Computed values

clean p(2×2) Si(100) with tilted (buckled) surface dimers and adsorbed SiH3Cl, coverage 0.85 per nm², intact by r2SCAN+rVV10 (remark: this method missed its lab check; at best metastable, as a reacted form is lower in r2SCAN+rVV10) => Ead (negative values indicate attraction to the surface) -0.48 eV
bare Cu(111), RuO4 adsorbed on a full inhibitor layer of aniline (bound by aniline → C6H6N* + ½ H2; 5.4 per nm²), 1.48 nm² cell, gas at 10 Pa by transition-state theory on rev-vdW-DF2//r2SCAN+rVV10 (remark: not checked against measurements; with estimated vibrations) => log10 of the fractional coverage of physisorbed or chemisorbed intact molecules in equilibrium with the gas at 250 °C, not counting reactions -7.0